r²SCAN+rVV10 on r²SCAN geometries run on Si3N4 (amorphous, with F and NH, rearranged), recoil ejection of H from the surface, 1.16 nm² slab at 0 K, outermost H launched along the outward normal, 1 bond to substrate N (remark: not checked against measurements; a learned potential made the glass) finished: ΔE for removal of neutral H to infinity (all atoms frozen) = 5.08 eV
ωB97M-V//ωB97X-D3(BJ) run on gaseous Sc(OH), name: hydroxoscandium (remark: spin-contaminated; not a one-electron transition, so may not be a spectrum's first strong band) finished: Sc 4s character of the vertically ionized orbital = 78 %, Sc 3d character of the vertically ionized orbital = 14 %, share of the vertical-ionization hole orbital not accounted for by the isolated atoms' occupied shells = 8 %, √⟨r²⟩ of the orbital emptied upon vertical ionization = 1.9 Å
non-spin-polarized r²SCAN+rVV10//rev-vdW-DF2 run on CH3CCH* decomposition to CH3CC* + H* on CoSi(100) (remark: the same calculation in rev-vdW-DF2 missed its lab check; these minima needn't be the lowest) finished: forward E_b with the local minimum just ahead of the TS on the path as initial state = 0.565 eV, reverse barrier height measured from the first local minimum past the saddle point = 0.111 eV
RPBE//r²SCAN+rVV10 run on clean ruthenium (0001) surface, full inhibitor layer of acetone (bound by acetone → C3H5O* + ½ H2), 1.57 nm² surface unit cell, packing density 4.4 molecules/nm² (remark: r2SCAN+rVV10 missed its lab check on layers' densities and losses) finished: mean reaction energy per molecule = 0.50 eV, reaction energy for refilling the vacancy left by the most weakly bound molecule = 1.04 eV
r²SCAN with semicore states run on low-density amorphous InGaZnO4 (4.75 g/cm³), Ga atom (bonded to 4 O at 1.82 to 1.84 Å), pristine, quenched model 3 (remark: such values missed their lab check; a learned potential made the glass) finished: ⁷¹Ga C_Q = -10.3 MHz
r²SCAN + Boltzmann transport run on Si-terminated fluorite NiSi2(111) roughened by 0.25 monolayer of its own atoms on random lattice sites, averaged over 2 configurations, as-cleaved spacing of 0.78 Å between the top layer and the next (Ni) layer, 151 Å² surface cell (remark: this method missed its lab check on pure metals) finished: complement of the specularity parameter, 1 - p (0 for specular scattering) = 0.692, surface-scattering contribution to the resistivity–thickness product per surface, thick-film limit = 20.97 μΩ cm nm
r²SCAN+rVV10 run on amorphous SiO2 with 4.1 OH per 100 Å² of surface, RuO4 adsorbed on a full inhibitor layer of butylphosphonic acid (bound by BuPO3H2 + OH* → PC4H10O3* + H2O; 3.4 per nm²), 1.45 nm² surface unit cell (remark: one patch of a glass that a learned potential made; the slab has a lower form) finished: shortest ruthenium–oxygen distance, from the molecule to an inhibitor = 3.07 Å, Δz of the precursor's Ru from the undisturbed layer's top heavy atom, positive above it = -2.6 Å, net QTAIM (Bader) charge of the adsorbed species = -0.04 e
ωB97M-V//ωB97X-D3(BJ) run on gas-phase dissociative ionization e⁻ + AlCl3(SMe2) → AlCl2(SMe2) + Cl⁺ + 2 e⁻ (remark: not checked against measurements) finished: minimum energy thermochemically required for the reaction at 0 K = 18.34 eV
HSE06 hybrid DFT run on monoclinic HfO2 (P21/c, #14), Mo dopant on a Hf site (MoHf), charge +1, spin 1/2, about C1 symmetry, nucleus: O with 1 Mo at 2.09 Å and 3 Hf at 2.19 to 2.30 Å, 2.09 Å from the atom with the most spin finished: isotropic part of the ¹⁷O hyperfine tensor = 0.41 MHz, ¹⁷O anisotropic HFCC A_aniso (A∥ = A_iso + 2A_aniso) = -5.58 MHz, ¹⁷O C_Q = -3.00 MHz, quadrupolar asymmetry parameter η_Q = 0.20, N↑ − N↓ in the atom's Voronoi cell = 0.030 electrons, integrated p spin density inside the atomic PAW sphere = 0.011 electrons
RPBE-D3//r²SCAN+rVV10 run on HBr(ads) on a-Al2O3, OH site density 7.2 /nm², molecular adsorption, coverage 0.90 nm⁻² (remark: not checked against measurements; one small patch, and a learned potential made the glass; the surface is metastable, as it has a lower form; at best metastable, as a reacted form is lower in r2SCAN+rVV10) finished: E_slab+ads − E_slab − E_ads,free = -0.50 eV
ωB97X-D3(BJ) run on transition state of the gas-phase reaction Si(CH3)2(N(CH3)2)2 + Si(NH2)4 → Si(CH3)2(NH2)(N(CH3)2) + Si(NH2)3(N(CH3)2), singlet path, step 1 of 2; second reactant: a molecular model of an amino group; surface modeled: silicon nitride finished: Si-N distance (shorter bond that the reaction breaks) = 1.81 Å, Si-N Mayer bond order (shorter bond that the reaction breaks) = 0.99, Si-N distance (longer bond that the reaction breaks) = 1.82 Å, Si-N Mayer bond order (longer bond that the reaction breaks) = 0.83, Si···N separation for the shorter bond made in the reaction = 2.39 Å, Mayer bond order of the shorter Si-N bond formed in the reaction = 0.28
DD-RSH-CAM run on rhombohedral GeTe, Be dopant on a Ge site (BeGe) finished: d_NN(Be–Te) at q = 0 = 2.40 Å, Be dopant offset from the lattice site at q = 0 = 0.98 Å
r2SCAN meta-GGA run on lutetium ruthenium boride (LuRu3B2) (P6/mmm, #191) (remark: not checked against measurements; the lattice has imaginary phonons at 295 K in one or more functionals) finished: Lu s-state weight in the summed PDOS at E_F = 1 %, Lu d-state weight in the summed PDOS at E_F = 4 %, Ru s-state weight in the summed PDOS at E_F = 1 %, percentage Ru p character of the projected density of states at the Fermi level = 2 %, Ru d-state weight in the summed PDOS at E_F = 86 %, percentage B p character of the projected density of states at the Fermi level = 7 %
HISS run on O vacancy in the vicinity of the a-InGaZnO4/a-SiO2 interface, 1.3 Å into the amorphous InGaZnO4 from interface 1, total charge 0, reaction: the O vacancy + H2 → 2 H on its cations (remark: one path at one site in one model; not checked against measurements) finished: energy change from the isolated neutral site and gaseous H2 to the initial state = 0.74 eV, ΔE_TS vs. neutral site + H2(g) = 1.56 eV, final-state energy relative to the isolated neutral site and gas-phase H2 = 0.37 eV
ωB97X-D3(BJ) run on gaseous CuCl(NH2)⁻, singlet, anion of: amidochlorocopper finished: R_Cu–Cl = 2.163 Å, R_Cu–N = 1.874 Å, ∠Cl–Cu–N = 177 degrees
BEEF-vdW on rescaled rev-vdW-DF2 geometries run on nickel replacing one host atom in the outermost plane of the palladium (111) surface (remark: the same calculation in rev-vdW-DF2 missed its lab check on pure metals; magnetic, but relaxed without spin) finished: energy change on replacing one Pd with Ni (solid Pd and ferromagnetic solid Ni reservoirs) = 0.36 eV